La12Co6Ni (Im-3)
functional: r²SCAN
La 5d PDOS at EF (states/eV/La atom): 0.76
La 4f PDOS at EF (states/eV/La atom): 0.083
Co 3d PDOS at EF (states/eV/Co atom): 0.66
Ni 3d PDOS at EF (states/eV/Ni atom): 0.51

Ni5AlSi2 (Pbam)
functional: r²SCAN
Ni 3d PDOS at EF (states/eV/Ni atom): 0.54
Al 3p PDOS at EF (states/eV/Al atom): 0.15
Si 3p PDOS at EF (states/eV/Si atom): 0.34

Sr2MgSbO6 (Fm-3m)
functional: r²SCAN
Sr 4d PDOS at EF (states/eV/Sr atom): 0.039
Sb 5s PDOS at EF (states/eV/Sb atom): 0.00
Sb 5p PDOS at EF (states/eV/Sb atom): 0.008
O 2p PDOS at EF (states/eV/O atom): 0.64

V7Rh6 (R-3m)
functional: r²SCAN
V 3d PDOS at EF (states/eV/V atom): 0.95
Rh 4d PDOS at EF (states/eV/Rh atom): 0.39

Ta6PtIn (Pm-3)
functional: r²SCAN
Ta 5d PDOS at EF (states/eV/Ta atom): 1.43
Pt 5d PDOS at EF (states/eV/Pt atom): 0.60
In 5s PDOS at EF (states/eV/In atom): 0.044
In 5p PDOS at EF (states/eV/In atom): 0.22

CeRu4Sn6 (I-42m)
functional: r²SCAN
Ce 5d PDOS at EF (states/eV/Ce atom): 0.29
Ce 4f PDOS at EF (states/eV/Ce atom): 1.86
Ru 4d PDOS at EF (states/eV/Ru atom): 0.38
Sn 5s PDOS at EF (states/eV/Sn atom): 0.013
Sn 5p PDOS at EF (states/eV/Sn atom): 0.18

TlSn2Br6 (C2/m)
functional: r2SCAN+rVV10
Tl 6s PDOS at EF (states/eV/Tl atom): 0.004
Tl 6p PDOS at EF (states/eV/Tl atom): 0.008
Sn 5s PDOS at EF (states/eV/Sn atom): 0.19
Sn 5p PDOS at EF (states/eV/Sn atom): 0.080
Br 4p PDOS at EF (states/eV/Br atom): 0.10

Co3Cu2Al8 (Cmmm)
functional: r²SCAN
Co 3d PDOS at EF (states/eV/Co atom): 0.54
Cu 3d PDOS at EF (states/eV/Cu atom): 0.068
Al 3p PDOS at EF (states/eV/Al atom): 0.22

K7Pt4(CN)16·6H2O (P-1)
functional: r2SCAN+rVV10
Pt 5d PDOS at EF (states/eV/Pt atom): 0.15
C 2p PDOS at EF (states/eV/C atom): 0.004
O 2p PDOS at EF (states/eV/O atom): 0.00
N 2p PDOS at EF (states/eV/N atom): 0.007
H 1s PDOS at EF (states/eV/H atom): 0.00

Ti5Rh6Sn (Immm)
functional: r²SCAN
Ti 3d PDOS at EF (states/eV/Ti atom): 0.75
Rh 4d PDOS at EF (states/eV/Rh atom): 0.26
Sn 5s PDOS at EF (states/eV/Sn atom): 0.047
Sn 5p PDOS at EF (states/eV/Sn atom): 0.18

Cr5FeRh6 (Immm)
functional: r²SCAN
Cr 3d PDOS at EF (states/eV/Cr atom): 0.89
Fe 3d PDOS at EF (states/eV/Fe atom): 0.90
Rh 4d PDOS at EF (states/eV/Rh atom): 0.66

CoAuAl2 (P4/mmm)
functional: r²SCAN
Co 3d PDOS at EF (states/eV/Co atom): 0.21
Au 5d PDOS at EF (states/eV/Au atom): 0.056
Al 3p PDOS at EF (states/eV/Al atom): 0.13

BaRh4As2 (P42/mnm)
functional: r²SCAN
Ba 5d PDOS at EF (states/eV/Ba atom): 0.24
Rh 4d PDOS at EF (states/eV/Rh atom): 0.92
As 4s PDOS at EF (states/eV/As atom): 0.046
As 4p PDOS at EF (states/eV/As atom): 0.29

perovskite CaNbO3
functional: r²SCAN
Ca 3d PDOS at EF (states/eV/Ca atom): 0.067
Nb 4d PDOS at EF (states/eV/Nb atom): 1.34
O 2p PDOS at EF (states/eV/O atom): 0.075

Sc2Pd3Sn2 (R3m)
functional: r²SCAN
Sc 3d PDOS at EF (states/eV/Sc atom): 0.84
Pd 4d PDOS at EF (states/eV/Pd atom): 0.39
Sn 5s PDOS at EF (states/eV/Sn atom): 0.028
Sn 5p PDOS at EF (states/eV/Sn atom): 0.75

Mg6RhGa2 (P-62m)
functional: r²SCAN
Rh 4d PDOS at EF (states/eV/Rh atom): 0.21
Ga 4s PDOS at EF (states/eV/Ga atom): 0.044
Ga 4p PDOS at EF (states/eV/Ga atom): 0.48

Hf4TaRu5 (P4/mmm)
functional: r²SCAN
Hf 5d PDOS at EF (states/eV/Hf atom): 0.18
Ta 5d PDOS at EF (states/eV/Ta atom): 0.64
Ru 4d PDOS at EF (states/eV/Ru atom): 0.42

PaFe3B (Pm-3m)
functional: r²SCAN
Pa 6d PDOS at EF (states/eV/Pa atom): 0.065
Pa 5f PDOS at EF (states/eV/Pa atom): 0.12
Fe 3d PDOS at EF (states/eV/Fe atom): 0.35
B 2p PDOS at EF (states/eV/B atom): 0.044

Y5Ir4In (P4/mmm)
functional: r²SCAN
Y 4d PDOS at EF (states/eV/Y atom): 0.22
Ir 5d PDOS at EF (states/eV/Ir atom): 0.41
In 5s PDOS at EF (states/eV/In atom): 0.042
In 5p PDOS at EF (states/eV/In atom): 0.43

Mg8Au (I4/mmm)
functional: r²SCAN
Au 5d PDOS at EF (states/eV/Au atom): 0.052

Li5Pd6Sn (Cmmm)
functional: r²SCAN
Pd 4d PDOS at EF (states/eV/Pd atom): 0.14
Sn 5s PDOS at EF (states/eV/Sn atom): 0.051
Sn 5p PDOS at EF (states/eV/Sn atom): 0.59

Ni5Al (P-62m)
functional: r²SCAN
Ni 3d PDOS at EF (states/eV/Ni atom): 1.11
Al 3p PDOS at EF (states/eV/Al atom): 0.24

Sc4Co2Ir (R-3m)
functional: r²SCAN
Sc 3d PDOS at EF (states/eV/Sc atom): 0.34
Co 3d PDOS at EF (states/eV/Co atom): 0.23
Ir 5d PDOS at EF (states/eV/Ir atom): 0.063

FeNi2Pt6 (P42/mnm)
functional: r²SCAN
Fe 3d PDOS at EF (states/eV/Fe atom): 0.20
Ni 3d PDOS at EF (states/eV/Ni atom): 0.81
Pt 5d PDOS at EF (states/eV/Pt atom): 0.49

AcPtAl4Si2 (P4/mmm)
functional: r²SCAN
Ac 6d PDOS at EF (states/eV/Ac atom): 0.31
Ac 5f PDOS at EF (states/eV/Ac atom): 0.16
Pt 5d PDOS at EF (states/eV/Pt atom): 0.058
Al 3p PDOS at EF (states/eV/Al atom): 0.14
Si 3p PDOS at EF (states/eV/Si atom): 0.21

CsRb6Au2O (P1)
functional: r²SCAN
Au 5d PDOS at EF (states/eV/Au atom): 0.005
O 2p PDOS at EF (states/eV/O atom): 0.10

CaEuTe2 (R-3m)
functional: r2SCAN+rVV10
Ca 3d PDOS at EF (states/eV/Ca atom): 0.006
Eu 5d PDOS at EF (states/eV/Eu atom): 0.008
Eu 4f PDOS at EF (states/eV/Eu atom): 0.40
Te 5s PDOS at EF (states/eV/Te atom): 0.00
Te 5p PDOS at EF (states/eV/Te atom): 0.006

Sc3Zr2In (Pmc21)
functional: r²SCAN
Sc 3d PDOS at EF (states/eV/Sc atom): 0.60
Zr 4d PDOS at EF (states/eV/Zr atom): 0.74
In 5s PDOS at EF (states/eV/In atom): 0.012
In 5p PDOS at EF (states/eV/In atom): 0.28

La2TcPt3Si4 (P-4m2)
functional: r²SCAN
La 5d PDOS at EF (states/eV/La atom): 0.46
La 4f PDOS at EF (states/eV/La atom): 0.054
Tc 4d PDOS at EF (states/eV/Tc atom): 0.69
Pt 5d PDOS at EF (states/eV/Pt atom): 0.12
Si 3p PDOS at EF (states/eV/Si atom): 0.22

BaAgAmS3 (C2/m)
functional: r2SCAN+rVV10
Ag 4d PDOS at EF (states/eV/Ag atom): 0.041
Ba 5d PDOS at EF (states/eV/Ba atom): 0.053
Am 6d PDOS at EF (states/eV/Am atom): 0.033
Am 5f PDOS at EF (states/eV/Am atom): 1.45
S 3p PDOS at EF (states/eV/S atom): 0.17

Hf2TiNi2Pd2P4 (Pm)
functional: r²SCAN
Hf 5d PDOS at EF (states/eV/Hf atom): 0.16
Ti 3d PDOS at EF (states/eV/Ti atom): 0.39
Ni 3d PDOS at EF (states/eV/Ni atom): 0.17
Pd 4d PDOS at EF (states/eV/Pd atom): 0.063
P 3p PDOS at EF (states/eV/P atom): 0.068

LaY8 (Fmm2)
functional: r²SCAN
La 5d PDOS at EF (states/eV/La atom): 1.00
La 4f PDOS at EF (states/eV/La atom): 0.096
Y 4d PDOS at EF (states/eV/Y atom): 0.82